Computed values

| Crystal | Symmetry | Functional | Result |
|---|---|---|---|
| tetragonal Ca1 O4 W1 | I4$_1$/a | hybrid DFT (HSE06) | theoretical smallest valence-to-conduction band separation at the same k-point 5.71 eV |
| rhombohedral Ca2 Hf3 O8 | R-3m | hybrid DFT (HSE06) | theoretical smallest valence-to-conduction band separation at the same k-point 5.99 eV; calculated density 6.68 g cm⁻³; ΔE vs. competing phases 58 meV per atom |